Simulation summary

At the r²SCAN+rVV10 level, Cd₂CuCa₂P₃ (P-6m2) shows a magnetic moment per atom of 0.0 μ_B/atom. At the r2SCAN level, Er₂LaS₃F₃ (P4/nmm) (remark: 4f moments left out) shows a magnetic moment per atom of 0.0 μ_B/atom. At the r2SCAN level, BaSrAl4 (Imm2) shows a magnetic moment per atom of 0.0 μ_B/atom. According to r²SCAN+rVV10, ZnSbF₇ (Imma) has a magnetic moment per atom of 0.0 μ_B/atom. According to r2SCAN, Ir2BeAl (Fm-3m) has a magnetic moment per atom of 0.0 μ_B/atom. At the r2SCAN level, AlLiSi (F-43m) shows a magnetic moment per atom of 0.0 μ_B/atom. According to r2SCAN, Ni₂ErB₂ (C2/c) (remark: 4f moments left out) has a magnetic moment per atom of 0.0 μ_B/atom. According to r2SCAN, IrLu₂Li (Fm-3m) has a magnetic moment per atom of 0.0 μ_B/atom. At the r2SCAN level, La₃PS₃ (R3c) shows a magnetic moment per atom of 0.0 μ_B/atom. According to r2SCAN, CsZnInF6 (Imma) has a magnetic moment per atom of 0.0 μ_B/atom. According to r2SCAN, Sn₂Pd₈As (P4/mmm) has a magnetic moment per atom of 0.0 μ_B/atom. At the PBE level, IrTa (P4/mmm) shows a magnetic moment per atom of 0.0 μ_B/atom. According to r2SCAN, VNb₂SiN (Cmcm) has a magnetic moment per atom of 0.0 μ_B/atom. At the r2SCAN level, PtMgBa (Pnma) shows a magnetic moment per atom of 0.0 μ_B/atom. According to PBEsol, Be₂SiO₄ (R-3) has a magnetic moment per atom of 0.0 μ_B/atom. At the r2SCAN level, In₄Ir₄Sc (R-3m) shows a magnetic moment per atom of 0.0 μ_B/atom. According to PBE, L12 Ru₃Nb (Pm-3m) has a magnetic moment per atom of 0.0 μ_B/atom. According to r²SCAN+rVV10, Ca₂O₃H₂ (R-3m) has a magnetic moment per atom of 0.0 μ_B/atom. At the r²SCAN+rVV10 level, Sr4AsCl5 (Immm) shows a magnetic moment per atom of 0.0 μ_B/atom. At the r²SCAN+rVV10 level, KCoS2 (R-3m) shows a magnetic moment per atom of 0.0 μ_B/atom. According to r2SCAN, Ca₃LiSbO₆ (R-3c) has a magnetic moment per atom of 0.0 μ_B/atom. According to r2SCAN, Os₅Mn₂Re (Amm2) has a magnetic moment per atom of 0.4 μ_B/atom. According to r2SCAN, Ra2BaZrO5 (P4/nmm) has a magnetic moment per atom of 0.0 μ_B/atom. At the HSE06+D3 level, CuI (P4/nmm) shows a magnetic moment per atom of 0.0 μ_B/atom.